Simulation summary

According to LDA, a neutral Zn vacancy (V(Zn)) (next to 3 S and 1 Se) in ordered Cd0.4Zn0.6S0.4Se0.6 [Cm, no. 8] (cell size N_atoms = 30) (remark: doubtful: the moment doesn't fit the electron count, so bands are partly filled on this k-mesh) has a net spin moment of the cell of 0.552 μB and a largest spin moment on one atom of 0.120 μB.

According to SG4, a (100)-oriented Sn2Ag3Au4 surface [C2/m, no. 12] (slab thickness = 4.4 Å) (remark: doubtful) has a density of states within about 0.2 eV of the Fermi level of 0.513 states/eV per atom.

According to PBEsol, K3Ag3As2 [R-3m] has a bulk modulus of 27 GPa.

According to HSE06, a (001)-oriented NiPd2 surface [I4/mmm, no. 139] (slab thickness = 10.9 Å) (remark: doubtful: the cells may be in different spin or electronic states, so their differences needn't come from the stated change) has a work function of 4.82 eV.

At the vdW-DF2 level, the (100) surface of Ba2ThAg2Se5 [C2/m] (12.7 Å film) shows an electron affinity of 3.43 eV.

At the r2SCAN+D3(BJ)-ATM+SOC level, As incorporated on the Si sublattice (As(Si)) in PtY3Mg3Si2 [P31m, no. 157] (1/12 substitution) shows a substitution energy of -1.46 eV.

At the LDA level, Ga8P2As4BiSb [I-42m] (remark: doubtful: it includes the strain energy of another functional's geometry) shows an energy of mixing from Ga4PAs2Sb and Ga4PAs2Bi in the P-4m2 structure of 0.590 meV/atom.

According to HSE06, Na2FrAsS4 [I-42m, no. 121] has a calculated widest gap near the Fermi level of 3.318 eV and a calculated gap between filled and empty levels of 3.318 eV.

According to HSE06, Rh substituting for Cu in stannite Cu2CdSiTe4 [I-42m] (1 in 8) (remark: doubtful: a hybrid seldom loses a moment, so this one has probably kept a false state from its start) has a calculated widest gap near the Fermi level of 0.412 eV, a calculated gap between filled and empty levels of 0.000 eV, a net spin moment of the cell of 0.001 μB and a largest spin moment on one atom of 0.001 μB.

According to r2SCAN+SOC, the (100) surface of EuC2 [I4/mmm] (5.7 Å film) has a density of states within about 0.2 eV of the Fermi level of 1.284 states/eV per atom, a largest spin moment on one atom of 6.443 μB and a largest orbital moment on one atom, in size of 0.575 μB.

According to LDA, neutral interstitial H (H(i)) in ordered GaTe0.5Se0.125S0.375 [Pm, no. 6] (32-atom host supercell, chemical potentials taken from the elemental phases) (remark: doubtful: it includes the strain energy of another functional's geometry) has a defect formation energy of 1.00 eV.

According to LDA, a sheet of Bi2CaO4 [R-3m, no. 166] (1 ML) has an electron affinity of 1.90 eV.

At the r2SCAN level, PbCsSe3 [P-1, no. 2] shows a mean electron mass of 0.45 m_e.

At the HSE06 level, a neutral P vacancy (V(P)) in NiSiP2 [P-4m2, no. 115] (cell size N_atoms = 32) shows a density of states within about 0.4 eV of the Fermi level of 0.287 states/eV per atom.

At the PBEsol level, a (001)-oriented Ir2ZrSi surface [Cmcm, no. 63] (slab thickness = 6.9 Å) shows a density of states within about 0.2 eV of the Fermi level of 0.824 states/eV per atom.

At the HSE06 level, a (110) film of BiAuSr2 (roughly 8 Å in thickness, outermost Bi sites occupied by As) shows an ionization energy of 3.02 eV.

According to HSE06, a (110)-oriented TaHfC2 surface [P4/nmm, no. 129] (slab thickness = 9.0 Å) has a work function of 3.50 eV.

According to r2SCAN, BaMg2Ga6 [Immm] has a density of states within about 0.4 eV of the Fermi level of 0.299 states/eV per atom.

According to HSE06, LaCmCl6 [P-6, no. 174] has a volume of 26.1 Å³/atom.

At the LDA level, a (001)-oriented CdK2GeSe4 surface [I-42m, no. 121] (slab thickness = 16.9 Å) shows a work function of 5.30 eV.

At the LDA level, a (11-20)-oriented Au3RbSi surface [R3m, no. 160] (slab thickness = 6.8 Å) shows an electron affinity of 3.84 eV.

According to HSE06, V substituting for Cr (6-fold site) in Nb3Cr3C [Fd-3m] (1 in 12) has a substitution energy of -1.31 eV.

According to r2SCAN, a (11-20)-oriented Ni2CoV2Si4 surface [P3m1, no. 156] (slab thickness = 5.6 Å) (remark: doubtful) has a work function of 4.41 eV.

At the r2SCAN+D3(BJ) level, a sheet of LuSbI6 [C2, no. 5] (2 ML) shows an ionization energy of 6.35 eV.